First-principles data

* Bi2AlO5 (space group P4/mmm): r2SCAN+rVV10 net spin moment 0.00 μ_B/atom
* CuCrO4 (space group C2/c): r2SCAN+U calculated electronic band gap 1.52 eV
* Zn3GeO5 (space group P63/mmc): r²SCAN ρ_calc 6.34 g cm⁻³, energy relative to competing phases 215 meV atom⁻¹, crystal binding energy relative to isolated atoms 4.01 eV atom⁻¹
* Gd2NbO5 (space group P21/c): r²SCAN net spin moment 0.00 μ_B/atom
* Mg3Fe9O15N (space group R3m): r²SCAN shear modulus G 76 GPa, Young modulus 200 GPa
* Mg4B6O13 (space group I-43m): r²SCAN ρ_calc 2.94 g cm⁻³, energy relative to competing phases 27 meV atom⁻¹, crystal binding energy relative to isolated atoms 6.26 eV atom⁻¹
* LaVAl2 (space group R-3m): r²SCAN net spin moment 0.90 μ_B/atom
* Li4Pb3Ni3Nb2O16 (space group C2/m): r2SCAN+U average volume per atom 11.6 Å3/atom
* Co2Rh3 (space group P-3m1), double counting: fixed, bands: r2scan, kelvin: 300: r2SCAN+DMFT at 300 K with a fixed double counting, paramagnetic DMFT-calculated electronic gap of the paramagnet 0.0 eV, largest long-time local moment (z component, paramagnetic DMFT) 0.49 Bohr magnetons, largest equal-time local moment ⟨m_z²⟩^(1/2) from dynamical mean-field theory (DMFT) 1.62 Bohr magnetons
* CoGaGeO5 (space group P-1): r2SCAN+U calculated electronic band gap 2.54 eV
* Mg4Ti3VN8 (space group R-3m): r²SCAN ΔH_f -1.45 eV atom⁻¹
* ZnMnGeO4 (space group Pnma): r2SCAN+U maximum local magnetic moment 4.24 Bohr magnetons, volume magnetization μ_0M 0.00 T, E(lowest non-FM order) − E(FM) -15 meV per magnetic atom
* Sr2YMn2FeO9 (space group P-3c1): HSE calculated E_g^dir 3.23 eV, ρ_calc 5.77 g cm⁻³
* BaFe2Al9 (space group P6/mmm): r²SCAN ρ_calc 3.76 g cm⁻³, energy relative to competing phases -11 meV atom⁻¹, crystal binding energy relative to isolated atoms 3.91 eV atom⁻¹, total density of states (TDOS) at E_F 0.46 per eV per atom [lab value: density 3.64 g/cm³ (single crystal, measured density)]
* TaNb2Se5 (space group P63/mmc): r2SCAN+rVV10 net spin moment 0.00 μ_B/atom
* Cu3GaTe4 (space group I-42m): r2SCAN+rVV10 average volume per atom 25.6 Å3/atom
* Cu3BeTe4 (space group I-42m), (101)-oriented surface: r2SCAN+rVV10 E_surf 0.56 J/m²
* Mg2CrAu (space group C2/m): r²SCAN ΔH_f -0.31 eV atom⁻¹
* gahnite (ZnAl2O4): the RPA on formation and cohesion (on r2SCAN's orbitals) formation energy in the random phase approximation -3.00 eV atom⁻¹, RPA atomization energy per atom 5.49 eV atom⁻¹ [lab value: formation enthalpy -493.6 kcal/mol (gahnite, 298 K)]
* Li2BaGe (space group Pmmn), start: HSE06: G0W0@HSE06 with spin-orbit coupling class margin from G₀W₀ quasiparticle energies 0.73 eV, signed inversion gap at the G0W0 level (negative when bands are inverted) 0.73 eV, persistent inversion energy in the single-shot GW approximation 0.73 eV
* NbV2Mn4Ga (space group I4/mmm): r²SCAN shear modulus G 73 GPa, Young modulus 180 GPa
* Hg2Zn3Te5 (space group P3221): r2SCAN+rVV10 net spin moment 0.00 μ_B/atom
* Be2As2O7 (space group Cmmm): GGA-PBEsol ΔH_f -1.71 eV atom⁻¹
* TaSb (space group Pnma): r²SCAN ρ_calc 11.83 g cm⁻³, crystal binding energy relative to isolated atoms 5.36 eV atom⁻¹, total density of states (TDOS) at E_F 0.334 per eV per atom
* Cs4(CN)Br3 (space group Aem2), (211) surface: r²SCAN E_surf 0.16 J/m²
* Ti3Nb3CdGa (space group R3): r2SCAN+rVV10 ρ_calc 7.30 g cm⁻³, energy relative to competing phases 100 meV atom⁻¹, crystal binding energy relative to isolated atoms 5.04 eV atom⁻¹, total density of states (TDOS) at E_F 1.18 per eV per atom
* NaCdBi (space group Pnma), start: HSE06: G0W0@HSE06 with spin-orbit coupling class margin from G₀W₀ quasiparticle energies 1.02 eV, signed inversion gap at the G0W0 level (negative when bands are inverted) -1.02 eV, persistent inversion energy in the single-shot GW approximation -1.02 eV
* SrPtH3 (space group Pm-3m): r²SCAN shear modulus G 42 GPa, Young modulus 110 GPa
* Fe3VS4 (space group P63mc): HSE calculated electronic band gap 1.67 eV
* TmCrGe (space group Pnma): r²SCAN (remark: 4f moments left out) maximum local magnetic moment 3.48 Bohr magnetons, volume magnetization μ_0M 0.00 T, absolute value of the spin polarization at E_F 0.00 %, E(lowest non-FM order) − E(FM) -301 meV per magnetic atom
* Y2Zr2O2N2I3F (space group Pmmn): HSE calculated electronic band gap 2.35 eV
* SrInAlO4 (space group Pna21): r²SCAN ρ_calc 4.68 g cm⁻³, energy relative to competing phases 127 meV atom⁻¹, crystal binding energy relative to isolated atoms 5.39 eV atom⁻¹